Calculations on Ni3Ge (I4/mmm) with r2SCAN (remark: metallic, and in good metals electrons carry most of the heat) yield a ratio of bulk modulus to shear modulus of 2.92, a longitudinal wave speed cL of 5.78 km s⁻¹, a vt of 2.80 km s⁻¹, an average speed of sound of 3.15 km s⁻¹, a Debye temperature of 421 K and an amorphous limit of the lattice thermal conductivity of 1.3 W m-1 K-1. Calculations on Au6CuPd (P4/mmm) with r2SCAN (remark: metallic, and in good metals electrons carry most of the heat) yield a ratio of bulk modulus to shear modulus of 6.02, a longitudinal wave speed cL of 3.37 km s⁻¹, a vt of 1.24 km s⁻¹, an average speed of sound of 1.41 km s⁻¹, a Debye temperature of 165 K and an amorphous limit of the lattice thermal conductivity of 0.50 W m-1 K-1. Calculations on C3HfNZr3 (R3m) with r2SCAN (remark: metallic, and in good metals electrons carry most of the heat) yield a ratio of bulk modulus to shear modulus of 1.30, a longitudinal wave speed cL of 7.72 km s⁻¹, a vt of 4.76 km s⁻¹, an average speed of sound of 5.25 km s⁻¹, a Debye temperature of 671 K and an amorphous limit of the lattice thermal conductivity of 1.8 W m-1 K-1. Calculations on Ca3CoIrO6 (C2/c) with r2SCAN+U yield a ratio of bulk modulus to shear modulus of 2.53, a longitudinal wave speed cL of 5.76 km s⁻¹, a vt of 2.93 km s⁻¹, an average speed of sound of 3.28 km s⁻¹, a Debye temperature of 427 K and an amorphous limit of the lattice thermal conductivity of 1.2 W m-1 K-1. Calculations on LaO6RuSc (P312) with r2SCAN yield a ratio of bulk modulus to shear modulus of 2.87, a longitudinal wave speed cL of 6.22 km s⁻¹, a vt of 3.03 km s⁻¹, an average speed of sound of 3.41 km s⁻¹, a Debye temperature of 423 K and an amorphous limit of the lattice thermal conductivity of 1.2 W m-1 K-1. With r2SCAN, we obtain for CrPPd4Pt (P4/mmm) (remark: metallic, and in good metals electrons carry most of the heat) a ratio of bulk modulus to shear modulus of 2.74, a longitudinal wave speed cL of 4.95 km s⁻¹, a vt of 2.45 km s⁻¹, an average speed of sound of 2.75 km s⁻¹, a Debye temperature of 333 K and an amorphous limit of the lattice thermal conductivity of 0.91 W m-1 K-1. With r2SCAN, we obtain for IrPdZnZr (I-4m2) (remark: metallic, and in good metals electrons carry most of the heat) a ratio of bulk modulus to shear modulus of 2.80, a longitudinal wave speed cL of 4.82 km s⁻¹, a vt of 2.37 km s⁻¹, an average speed of sound of 2.66 km s⁻¹, a Debye temperature of 316 K and an amorphous limit of the lattice thermal conductivity of 0.84 W m-1 K-1. Calculations on IrPSe (Pbca) with r2SCAN yield a ratio of bulk modulus to shear modulus of 1.54, a longitudinal wave speed cL of 5.69 km s⁻¹, a vt of 3.36 km s⁻¹, an average speed of sound of 3.72 km s⁻¹, a Debye temperature of 432 K and an amorphous limit of the lattice thermal conductivity of 1.0 W m-1 K-1. Calculations on orthorhombic CaO3Pb with r2SCAN yield a ratio of bulk modulus to shear modulus of 2.25, a longitudinal wave speed cL of 5.37 km s⁻¹, a vt of 2.84 km s⁻¹, an average speed of sound of 3.17 km s⁻¹, a Debye temperature of 395 K and an amorphous limit of the lattice thermal conductivity of 1.1 W m-1 K-1. Calculations on C4H12Br4Se2Te (P2_1/c) with r2SCAN+rVV10 yield a ratio of bulk modulus to shear modulus of 2.68, a longitudinal wave speed cL of 2.27 km s⁻¹, a vt of 1.13 km s⁻¹, an average speed of sound of 1.27 km s⁻¹, a Debye temperature of 152 K and an amorphous limit of the lattice thermal conductivity of 0.41 W m-1 K-1. Calculations on C8H16Mn3N6O16 (P-1) with r2SCAN+U+rVV10 yield a ratio of bulk modulus to shear modulus of 2.66, a longitudinal wave speed cL of 4.80 km s⁻¹, a vt of 2.40 km s⁻¹, an average speed of sound of 2.69 km s⁻¹, a Debye temperature of 376 K and an amorphous limit of the lattice thermal conductivity of 1.2 W m-1 K-1. With r2SCAN+U, we obtain for MnFeO4 (P2/c) (remark: metallic, and in good metals electrons carry most of the heat) a ratio of bulk modulus to shear modulus of 2.16, a longitudinal wave speed cL of 8.06 km s⁻¹, a vt of 4.31 km s⁻¹, an average speed of sound of 4.82 km s⁻¹, a Debye temperature of 677 K and an amorphous limit of the lattice thermal conductivity of 2.1 W m-1 K-1. Calculations on AuLa5Ni2 (I4/mcm) with r2SCAN (remark: metallic, and in good metals electrons carry most of the heat) yield a ratio of bulk modulus to shear modulus of 7.15, a longitudinal wave speed cL of 2.75 km s⁻¹, a vt of 0.94 km s⁻¹, an average speed of sound of 1.07 km s⁻¹, a Debye temperature of 107 K and an amorphous limit of the lattice thermal conductivity of 0.29 W m-1 K-1. With r2SCAN+U, we obtain for Mn3Si3O10 (C2/c) a ratio of bulk modulus to shear modulus of 1.46, a longitudinal wave speed cL of 6.51 km s⁻¹, a vt of 3.89 km s⁻¹, an average speed of sound of 4.31 km s⁻¹, a Debye temperature of 564 K and an amorphous limit of the lattice thermal conductivity of 1.5 W m-1 K-1. Calculations on Hf3RhS6 (R-3) with r2SCAN (remark: metallic, and in good metals electrons carry most of the heat) yield a ratio of bulk modulus to shear modulus of 1.55, a longitudinal wave speed cL of 4.33 km s⁻¹, a vt of 2.55 km s⁻¹, an average speed of sound of 2.83 km s⁻¹, a Debye temperature of 312 K and an amorphous limit of the lattice thermal conductivity of 0.72 W m-1 K-1. With r2SCAN, we obtain for AlMn4Ti5 (P4/mmm) (remark: metallic, and in good metals electrons carry most of the heat) a ratio of bulk modulus to shear modulus of 1.71, a longitudinal wave speed cL of 5.71 km s⁻¹, a vt of 3.27 km s⁻¹, an average speed of sound of 3.63 km s⁻¹, a Debye temperature of 448 K and an amorphous limit of the lattice thermal conductivity of 1.2 W m-1 K-1. Calculations on K2O7Se2 (C2/c) with r2SCAN yield a ratio of bulk modulus to shear modulus of 1.99, a longitudinal wave speed cL of 3.72 km s⁻¹, a vt of 2.04 km s⁻¹, an average speed of sound of 2.27 km s⁻¹, a Debye temperature of 266 K and an amorphous limit of the lattice thermal conductivity of 0.67 W m-1 K-1. Calculations on Se6SnSr5 (C2/m) with r2SCAN+rVV10 yield a ratio of bulk modulus to shear modulus of 1.63, a longitudinal wave speed cL of 4.28 km s⁻¹, a vt of 2.49 km s⁻¹, an average speed of sound of 2.76 km s⁻¹, a Debye temperature of 264 K and an amorphous limit of the lattice thermal conductivity of 0.53 W m-1 K-1. Calculations on InLa2Si2 (Pbam) with r2SCAN (remark: metallic, and in good metals electrons carry most of the heat) yield a ratio of bulk modulus to shear modulus of 1.65, a longitudinal wave speed cL of 4.46 km s⁻¹, a vt of 2.58 km s⁻¹, an average speed of sound of 2.86 km s⁻¹, a Debye temperature of 289 K and an amorphous limit of the lattice thermal conductivity of 0.62 W m-1 K-1. With r2SCAN, we obtain for MnNbPd6 (P4/mmm) (remark: metallic, and in good metals electrons carry most of the heat) a ratio of bulk modulus to shear modulus of 2.21, a longitudinal wave speed cL of 5.26 km s⁻¹, a vt of 2.79 km s⁻¹, an average speed of sound of 3.12 km s⁻¹, a Debye temperature of 376 K and an amorphous limit of the lattice thermal conductivity of 0.99 W m-1 K-1. Calculations on AuBa2BrO2 (R-3m) with r2SCAN+rVV10 yield a ratio of bulk modulus to shear modulus of 3.40, a longitudinal wave speed cL of 3.30 km s⁻¹, a vt of 1.52 km s⁻¹, an average speed of sound of 1.71 km s⁻¹, a Debye temperature of 171 K and an amorphous limit of the lattice thermal conductivity of 0.40 W m-1 K-1. With r2SCAN, we obtain for CdO4U (R-3m) a ratio of bulk modulus to shear modulus of 3.40, a longitudinal wave speed cL of 5.09 km s⁻¹, a vt of 2.34 km s⁻¹, an average speed of sound of 2.64 km s⁻¹, a Debye temperature of 338 K and an amorphous limit of the lattice thermal conductivity of 1.0 W m-1 K-1. Calculations on AlB4V (P6/mmm) with r2SCAN (remark: metallic, and in good metals electrons carry most of the heat) yield a ratio of bulk modulus to shear modulus of 1.21, a longitudinal wave speed cL of 10.7 km s⁻¹, a vt of 6.68 km s⁻¹, an average speed of sound of 7.35 km s⁻¹, a Debye temperature of 1087 K and an amorphous limit of the lattice thermal conductivity of 3.3 W m-1 K-1. Calculations on Mg8RhSn2 (Immm) with r2SCAN (remark: metallic, and in good metals electrons carry most of the heat) yield a ratio of bulk modulus to shear modulus of 2.28, a longitudinal wave speed cL of 4.52 km s⁻¹, a vt of 2.38 km s⁻¹, an average speed of sound of 2.66 km s⁻¹, a Debye temperature of 286 K and an amorphous limit of the lattice thermal conductivity of 0.67 W m-1 K-1.